Computed values

Compound, Symmetry, Method, Remark, ΔEf [eV atom⁻¹]
SnGeSb4Te8, R-3m, rVV10, -, -0.15
Mo2WN3, "C2/m, #12", MACE-MPA-0 (machine-learned potential), -, -0.33
PbGeSi10, "Cm, #8", r²SCAN, doubtful: it includes the strain energy of another functional's geometry, 0.13
SnInLi, "P6_3/mmc, #194", PBE+rVV10L, doubtful: it includes the strain energy of another functional's geometry, -0.16